DFT results

Q: What does r2SCAN+rVV10 give for substitutional zinc on the copper site (Zn$_{Cu}$) in Cs$_4$Cu$_2$SbBi (space group Amm2) (1-in-8 replacement)?
A: The substitution energy is 0.21 eV.

Task: estimate the vdW-DF2 result for Cd substituting for Zn in AgCuZnGeTe4 (space group I-4) (1 in 5) (remark: doubtful: it includes the strain energy of another functional's geometry).
Answer: substitution energy 0.06 eV

Task: estimate the r2SCAN meta-GGA result for substitutional rhenium on the molybdenum site (Re$_{Mo}$) in molybdenum hemicarbide (space group P$\bar{3}$1m) (1-in-18 replacement).
Answer: substitution energy 0.51 eV

Task: estimate the r2SCAN meta-GGA result for substitutional nickel on the magnesium site (Ni$_{Mg}$) in zinc-blende magnesium selenide (space group F$\bar{4}$3m) (1-in-27 replacement) (remark: doubtful: the run may have ended in a false, metastable or unconverged electronic or spin state).
Answer: substitution energy 3.40 eV

Task: estimate the r2SCAN meta-GGA result for Li substituting for Zn in Cd3ZnS4 (space group R3m) (1 in 4).
Answer: substitution energy 0.48 eV

Task: estimate the r2SCAN meta-GGA result for substitutional nitrogen on the oxygen site (N$_{O}$) (3-fold site) in Na$_2$BiSbO$_4$ (space group C2) (1-in-16 replacement).
Answer: substitution energy 4.58 eV

Task: estimate the PET-MAD-S 1.6 (machine-learned potential) result for Mo substituting for Ta in MgSc2TaN4 (space group P2/m) (1 in 4).
Answer: substitution energy 2.10 eV

Task: estimate the r2SCAN meta-GGA result for substitutional strontium on the calcium site (Sr$_{Ca}$) in Ca$_2$CoC (space group I$\bar{4}$2d) (1-in-12 replacement).
Answer: substitution energy 0.29 eV

Q: What does DFT-LDA give for substitutional platinum on the iron site (Pt$_{Fe}$) in Mn$_3$FeB$_4$ (space group Pm) (1-in-4 replacement) (remark: doubtful: it includes the strain energy of another functional's geometry)?
A: The substitution energy is 1.69 eV.

Task: estimate the GGA-PBEsol result for substitutional palladium on the copper site (Pd$_{Cu}$) in TiCu$_2$Al (space group Fm$\bar{3}$m) (1-in-16 replacement) (remark: doubtful).
Answer: substitution energy -1.08 eV

Task: estimate the GGA-PBEsol result for Nb substituting for Ta (site 1 of 3) in TiTaC2 (space group P4mm) (1 in 12).
Answer: substitution energy 0.17 eV

Task: estimate the PET-OMAD-S (machine-learned potential) result for substitutional zinc on the copper site (Zn$_{Cu}$) in Cu$_2$SnTe$_3$ (space group Cm) (1-in-10 replacement).
Answer: substitution energy -0.37 eV